HgCdMg2Te4 (Pm, #6); HSE; max. Γ phonon freq. (computed cell): 265.5 cm^-1; formation energy referenced to the Amm2 phases of MgCdTe2 and MgHgTe2: 0.100 meV/atom
InAgPdAu (Pmmm, #47); r²SCAN; cell volume per atom: 17.4 A^3/atom
HfCuPtPd (Pmmm); SevenNet-l3i5 (machine-learned potential); cell volume per atom: 15.7 A^3/atom
NiZrGe (P63mc, #186); GGA-PBEsol; formation energy from the elements: -0.85 eV atom⁻¹
MoW4 (Fmmm, #69), +2.4% uniaxial strain along [010], other dimensions held; PET-OMAD-S (machine-learned potential) (remark: without LO-TO splitting); highest phonon wavenumber at q = 0 (without LO–TO splitting): 221 cm^-1
CsHSe (I4mm, #107); HSE; calculated VBM–CBM gap: 3.54 eV
CdZn2Pd6V3 (Cmmm, #65); r²SCAN; density of states within about 0.4 eV of the Fermi energy: 0.669 states/eV per atom; max. Γ phonon freq. (computed cell): 271.9 cm^-1; formation energy referenced to the P4/mmm phases of VPd2Zn and VPd2Cd: 14.82 meV/atom
Cd2BeS2Se (Imm2, #44); r²SCAN; me*: 0.19 m_e